Simulation summary

When one added water molecule (whole or as two hydroxyls) in amorphous Ga-Zn oxide (Ga:Zn = 5:1) (at a site beside a void where it rests at charge 0 as two hydroxyls, with O bonded to Ga at 1.93 Å, Ga at 2.11 Å, Ga at 2.11 Å, and O bonded to Ga at 1.93 Å, Ga at 1.97 Å, Fermi level at the conduction band minimum, against water vapour) is calculated with r2SCAN (remark: a learned potential made the glass; not checked against measurements, and a related check on crystals missed; without dispersion; one site in one model), the formation energy (charge 0) is -0.87 eV.

We ran B2GP-PLYP-D3(BJ)//ωB97X-D3(BJ) on the gas-phase dissociative ionization e⁻ + ZrCl4(NHMe2) → ZrCl3(NHMe2) + Cl⁺ + 2 e⁻ (remark: not checked against measurements) and found that its thermochemical threshold energy at 0 K is 17.67 eV.

When the aqueous cleavage of the Si-N bond of Si(NH2)3-N(SiH3)2 (a cluster model of silicon nitride) by water (helped by H3PO4) (3 further explicit waters, etchant at 1 mol/L, associative path) is calculated with LC-ωPBE-D3(BJ)/SMD//B3LYP-D4 (remark: this method missed its lab check; in ωB97M-V/SMD it lies below a neighboring minimum, so is no barrier from that side), the Gibbs energy of the third transition state relative to the separated reactants (H transfer, 25 °C) is -60.3 kJ/mol.

When the etch step (*Ge)(*Si)(*SiCl)GeCl + HCl(g) → (*Ge)(*Si)GeCl2 + *SiHCl (HCl breaking the Ge-Si dimer bond) on chlorine-passivated Si0.5Ge0.5(100)-2×1 surface with a single Cl bonded to every dimer atom (at the Ge that starts bonded to Cl at 2.16, Si at 2.41, Si at 2.47 and Ge at 2.44 Å, whose 2.47 Å bond breaks, 1.22 nm² cell) is calculated with HSE06-D3(BJ)//r2SCAN+rVV10 with a ωB97M-V cluster correction (remark: not checked against measurements; one random arrangement of the alloy), the adsorption energy before reaction (negative if bound) is -0.16 eV and the reaction energy (from the separated reactants to the product) is 0.04 eV.